Computed values

Au2 Si1 Te4 (I$\bar{4}$2m), (101) slab, 10.4 Å film by HISS → calculated bandgap 0.00 eV
MgTaRh2 (I4/mmm), (100) surface, 4.2 Å film by HISS → calculated bandgap 0.00 eV
Nb1 P3 Ta2, film with its surfaces parallel to the (10$\bar{1}$0) planes, about 10 Å thick ({11-20} on the underlying hexagonal axes) by HISS+SOC → calculated bandgap 0.00 eV
Al2 As2 In1 N1 (P3m1), (11$\bar{2}$0) slab, 7.7 Å film by LDA → calculated bandgap 0.81 eV
AlB2-type ScB2 (P6/mmm), (10-11) surface, 8.5 Å film by LDA → calculated bandgap 0.00 eV [experiment: bulk ScB2 (P6/mmm): band gap = 0 eV (a metal, no gap)]
Au2 Ba8 P1 (C2/m), (100) slab, 13.2 Å film by HSE → calculated bandgap 0.00 eV
Ag1 Mg1 Zr1 (P4/nmm), (110) slab, 11.6 Å film by HSE12 → calculated bandgap 0.00 eV
Ca2Sn2AsP (P4mm), (110) surface, 5.9 Å film by HSE → calculated bandgap 0.00 eV
ZnPb2Sn2Te5 (Cm) by HSE (remark: doubtful: a reported test of magnetic order or of stability may not show what is said of it) → calculated bandgap 0.83 eV
Lu1 O3 Y1 (R$\bar{3}$), (0001) slab, 9.9 Å film by HSEsol → calculated bandgap 3.65 eV
Fe1 In1 Zr2 (P4/mmm), (110) slab, 8.9 Å film by HSE → calculated bandgap 0.00 eV
Pd2Ni3GeSi3 (Amm2), (010) surface, 16.1 Å film by HSE → calculated bandgap 0.00 eV
B1 Co6 Sn2 (Fm$\bar{3}$m), (111) slab, 4.3 Å film by r²SCAN+rVV10 → calculated bandgap 0.00 eV
Al1 Co1 Ir2 (P3m1), (11$\bar{2}$0) slab, 6.8 Å film by HSE → calculated bandgap 0.00 eV
Cr1 Ir2 (Cmcm), (001) slab, 10.6 Å film by HSE → calculated bandgap 0.00 eV
PtGeSb (P21/c), (010) surface, 12.9 Å film by r²SCAN → calculated bandgap 0.00 eV